Crystal & Space group & Method & Real part of the relative permittivity at 633 nm & Imaginary part of the dielectric function at 633 nm \\
\hline
IrLaYZn & F$\bar{4}$3m & DFT (r2SCAN) & 1.4 & 9.8 \\
CaFSbSe$_{2}$ & P4/nmm & r2SCAN+rVV10 & -3.0 & 7.6 \\
Pd$_{16}$Se$_{7}$ & I$\bar{4}$3m & DFT (r2SCAN) & -1.5 & 14 \\
CaMgZn$_{17}$ & R3m & DFT (r2SCAN) & -19 & 35 \\